Formula; System; Functional; Remark; Result
bare (0001) face of ruthenium; "reaction [C4H9S]* + TaCl5 → Cl* + [C4H9S]TaCl4 at a full inhibitor layer of butanethiol (bound by BuSH → C4H9S* + ½ H2; 5.7 per nm²), at a gas pressure of 10 Pa, in a 1.57 nm² simulation cell"; transition-state theory on r2SCAN+rVV10; "not checked against measurements; from a constrained structure, not a true saddle; the top may be a constrained point on the way into the layer; with estimated vibrations"; "log10 of the site-normalised net rate (s⁻¹) at 250 °C, parallel reactions not considered -15.9; log10 of the site-normalised net rate (s⁻¹) at 400 °C, parallel reactions not considered -12.6; log10 of the site-normalised net rate (s⁻¹) at 550 °C, parallel reactions not considered -10.5"
amorphous HfO2 with 6.7 OH per nm²; reaction O-H* + SiH3(nBu) → O-SiH2(nBu)* + H2 (SiH3(nBu) = butylsilane), 1.19 nm² cell, gas at 10 Pa; transition-state theory on ωB97M-V//r2SCAN+rVV10; "r2SCAN+rVV10 missed its lab check on sticking probabilities; a lower path may exist; one patch of a glass that a learned potential made"; "log10 of the site-normalised net rate (s⁻¹) at 150 °C, parallel reactions not considered -8.5; log10 of the site-normalised net rate (s⁻¹) at 250 °C, parallel reactions not considered -7.3; log10 of the site-normalised net rate (s⁻¹) at 350 °C, parallel reactions not considered -6.5; log10 of the site-normalised net rate (s⁻¹) at 450 °C, parallel reactions not considered -5.8"